Formula  Symmetry  System  Functional  Result
Rh3S8  R-3  P_S (4-fold site), 1 in 24  DFT (r2SCAN)  lattice parameter along the a axis 8.064 Å; c 9.771 Å; average of the 4 shortest interatomic distances from the doping site 2.306 Å; relative change in volume per atom -0.292 %
Hf2PSe  R3m  (11-20) surface, 3.6 Å film  PET-MAD-S 1.6 (machine-learned potential)  surface energy γ 1.31 J/m2